| Compound | Space group | Case | Method | Local magnetic moment of the topmost V atoms [Bohr magnetons] |
|---|---|---|---|---|
| Ba1 O8 V3 | P2_1/m | (001)-oriented surface, O-terminated, with O and V beneath | r2SCAN+U | 0.04 |